Calculated properties

crystal  system  method  remark  surface stress along the 6.08 Å cell edge (tensile positive) [N/m]  τ⊥ (surface stress normal to the 6.08 Å cell edge, tension positive) [N/m]  magnitude of the shear component of the surface stress along the 6.08 Å axis [N/m]
a free-standing (001) film of 6 cation layers cut from β (C2/m) Ga2O3  indexed on a 12.2 × 3.0 × 5.8 Å cell, 2×1 cell, with 1 × (3 O replaced by 2 N) on each face per 37 Å² cell  r²SCAN+rVV10  not checked against measurements  -0.65  0.98  0.16